Computed values

* PdHoLaTe₃ (P2₁/m): r2SCAN+rVV10 Drude plasma frequency 0.45 eV, root-mean-square Fermi velocity 2.51 ×10⁵ m/s, interconnect figure of merit ρλ 649 ×10⁻¹⁶ Ω m², minimum unscreened plasma frequency 0.23 eV, ωp,max 0.56 eV, ρλ product along the best axis 420 ×10⁻¹⁶ Ω m²
* Zn(HSeO₃)₂·4H₂O (C2/c): r2SCAN+rVV10 atomic volume 10.3 Å³ per atom
* ordered PdTe₀.₅Se₁.₅ (C2/m): r2SCAN+rVV10 unscreened Drude plasma energy 4.26 eV, lowest bare plasma energy over all polarisations 3.87 eV, lowest plasmon excitation energy 5.26 eV, plasmonic FOM (−Re ε/Im ε) at 633 nm 0.51, solar absorptance of an opaque sample 30 %, T_lum (film thickness 10 nm) 18 %
* ZnAgCaGe₂ (I-4m2): r2SCAN meta-GGA interband ε2 averaged over 800–2500 nm 12
* Zn₂Rh₂CoFeTa₂ (P-4m2): r2SCAN meta-GGA atomic volume 13.8 Å³ per atom
* Sn₂IrCa₈ (C2/m): r2SCAN meta-GGA perceptual lightness L* 75, a* value -1, b* -2, C* value in CIELAB color space 2
* ZnCo₄Ta (F-43m): r2SCAN meta-GGA calculated band gap with SOC 0.00 eV
* Cs (I4/mmm): r2SCAN meta-GGA electron population outside the atomic regions per formula unit 0.02
* In₂FeLa (Cmcm): r2SCAN meta-GGA principal EFG component Vzz at the La site 5.59 ×10²¹ V/m², asymmetry parameter of the electric field gradient at La 0.16, La quadrupolar coupling magnitude 27.8 MHz, maximum lanthanum nuclear quadrupole resonance (NQR) frequency 5.95 MHz, principal EFG component Vzz at the Fe site -3.49 ×10²¹ V/m², asymmetry parameter of the electric field gradient at Fe 0.62
* DyCsGeI₆ (P312): r2SCAN+rVV10 ab-plane hole mass 9.2 m_0, mh* along c 33 m_0
* Sn₂S₃O₁₂ (P-1): r2SCAN meta-GGA O 2p electron count per atom (filled states) 4.9, occupied O 2p band center relative to the valence band maximum -3.61 eV
* SnZnHf₄C₂ (P-6m2): r2SCAN meta-GGA Sn 5p electron count per atom (filled states) 2.8, mean energy of the filled tin 5p states measured from the Fermi level -3.35 eV, C 2p electron count per atom (filled states) 3.3, mean energy of the filled carbon 2p states measured from the Fermi level -3.61 eV
* SnNa₂O₃ (C2/m): r2SCAN meta-GGA me* along a 0.33 m_0, electron mass parallel to the b-axis 0.34 m_0, out-of-plane (⊥ ab) electron effective mass m* 0.40 m_0
* GeTeSe (C2/m): r2SCAN+rVV10 average atomic basin volume of germanium from Bader analysis 17.7 Å^3, average atomic basin volume of tellurium from Bader analysis 36.1 Å^3, average atomic basin volume of selenium from Bader analysis 33.1 Å^3
* CuFeRh4Se8 (F-43m): r2SCAN meta-GGA electron band mass 8.00 m_0
* MoPbLi₂Cl₈ (P-1): r2SCAN+U+rVV10 ΔE to next VB (same spin) 0.09 eV